Simulation summary

compound  space group  system  functional  remark  mean free path below which phonons carry 50% of the heat [nm]
ZnInGaO$_{4}$ (IGZO)  R3m, #160  Si dopant on a Zn site (SiZn), ordered model, charge +2, no free-carrier scattering, 1e20 defects/cm³, 300 K, relaxation-time approximation  HSE06 (partly with r2SCAN force constants) + T-matrix and Boltzmann transport  the same calculation in r2SCAN missed its lab check on dopants that give free carriers; the defect's scattering is probably a little low; the real, disordered material conducts heat much less well  200